r²SCAN gives an In atom (bonded to 5 O and 1 H; to 6 O without the defect; 1.92 Å from the defect) at an O vacancy holding one H (charge +1; as H on metal; the missing O was bonded to 1 In, 1 Ga and 2 Zn; nearest metals Zn at 2.1 Å, Ga at 2.1 Å, In at 2.1 Å, Zn at 2.3 Å and Zn at 3.3 Å) in amorphous InGaZnO4 (remark: not checked against measurements; a learned potential made the glass; without the cell's charged background, about 0.2 eV higher per unit of positive charge; with the core hole its sign may differ) an initial-state In 1s core-level binding energy shift relative to the In average in the defect-free film of -0.08 eV and a ΔEB(In 1s, initial state) with respect to the same site in the defect-free cell of 0.22 eV.